Simulation summary

Calculations on the reaction [C2H3O2]* + Hf(OiPr)4 → OiPr* + [C2H3O2]Hf(OiPr)3 (Hf(OiPr)4 = tetraisopropoxohafnium) at a full inhibitor layer of acetic acid (bound by AcOH + OH* → C2H3O2* + H2O; 3.4 per nm²) on amorphous SiO2 surface with an OH density of 4.1 nm⁻² (10 Pa gas pressure, 1.45 nm² cell) with transition-state theory on rev-vdW-DF2//r²SCAN+rVV10 (remark: not checked against measurements; an unconfirmed saddle; one patch of a glass that a learned potential made; the slab has a lower form; with estimated vibrations) yield a log10 of the net rate per site in s⁻¹ at 150 °C, ignoring competing reactions of -0.9, a log10 of the net rate per site in s⁻¹ at 250 °C, ignoring competing reactions of -1.9 and a log10 of the net rate per site in s⁻¹ at 350 °C, ignoring competing reactions of -2.6.

With transition-state theory on HSE06-D3(BJ)//r²SCAN+rVV10, we obtain for the reaction C6H5S* + H2 → PhSH + H* at a full inhibitor layer of benzenethiol (bound by PhSH + NH2* → C6H5S* + NH3; 3.4 per nm²) on a-Si3N4 surface bearing 4.3 NH2 groups and 4.3 NH groups per nm² (10 Pa gas pressure, 1.16 nm² cell) (remark: r2SCAN+rVV10 missed its lab check on layers' densities and losses; its edge-sharing tetrahedra may be unusually reactive; one patch of a glass that a learned potential made; the loss may only thin the layer; the slab has a lower form) a log10 of the net rate per site in s⁻¹ at 150 °C, ignoring competing reactions of -23.6, a log10 of the net rate per site in s⁻¹ at 250 °C, ignoring competing reactions of -18.5, a log10 of the net rate per site in s⁻¹ at 350 °C, ignoring competing reactions of -15.1 and a log10 of the net rate per site in s⁻¹ at 450 °C, ignoring competing reactions of -12.6.